Simulation summary

ThAl4C4 (I4/m, tetragonal) | r2SCAN | calculated bandgap energy 0.2 eV
Sr2LuGaSe5 (Cmc21, orthorhombic) | r2SCAN | calculated bandgap energy 1.6 eV